DFT results

gas-phase ion-pair formation e⁻ + ZnCl2(OMe2) → ZnCl2⁻ + Me2O⁺ + e⁻ by r2SCAN-D4//ωB97X-D3(BJ) (remark: not checked against measurements) → 0 K thermochemical limit for the reaction 8.99 eV